{"formula": "hexagonal Hf₄InC₂Se", "sg": "P-6m2", "xc": "TASK", "average DOS within approximately ±0.2 eV of the Fermi level [states/eV per atom]": 0.155}